Calculated properties

| formula | space group | system | functional | remark | surface energy [J/m2] |
|---|---|---|---|---|---|
| (010) Mo3WSi8 surface | Immm, #71 | 7.9 Å film | DFT (r2SCAN) | doubtful: it includes the strain energy of another functional's geometry | 2.40 |